First-principles data

Task: estimate the DFT-PBEsol result for S_As (site 3 of 4) in In₂Al₅P₃As₄ (No. 160) (1 in every 12 substituted) (remark: doubtful: it relaxed to a cell whose proportions differ from the given one's by over 8%).
Answer: substitutional energy 0.21 eV